Calculated properties

Calculations on SrYMgZr$_{2}$N$_{5}$ [R3m, #160] with a learned potential, quasi-harmonic to first order, on a structure that the potential relaxed and DFT didn't yield a mean linear thermal expansion at 300 K by a learned potential of 9.2 10⁻⁶/K, a mean linear thermal expansion from 300 to 1000 K by a learned potential of 10.4 10⁻⁶/K, a mean Grüneisen parameter at 300 K by a learned potential of 1.86, a thermal pressure coefficient at 300 K by a learned potential of 4.63 MPa/K, a thermal expansion along a at 300 K by a learned potential of 9.0 10⁻⁶/K and a thermal expansion along b at 300 K by a learned potential of 9.0 10⁻⁶/K.